First-principles data

r²SCAN+rVV10 predicts that the reaction O-H* + O-Co(iPr-amd)* → (O)2Co* + HiPr-amd (later ligand exchange; following O-H* + Co(iPr-amd)2 → O-Co(iPr-amd)* + HiPr-amd; the grafted Co is bonded to one O of the surface; iPr-amd = N,N'-diisopropylacetamidinato) on OH-terminated amorphous SiO2 (4.1 OH/nm²) (cell cross-section 1.45 nm² parallel to the surface) (remark: its electronic state is in doubt; may be largely strain; one patch of a glass that a learned potential made; the initial surface has a lower form; the reference surface isn't in its lowest form) has a zero-point correction to the reaction energy (to the separated products) of 0.03 eV. r²SCAN+rVV10 gives the etch step ClF3(g) → Cl (on 3 Ni) + 3 F (each on 3 Ni) (ClF3 breaking its Cl-F bond) on bare Ni(111) (0.83 nm² cell) a zero-point correction to the reaction energy (from the separated reactants to the product) of 0.00 eV.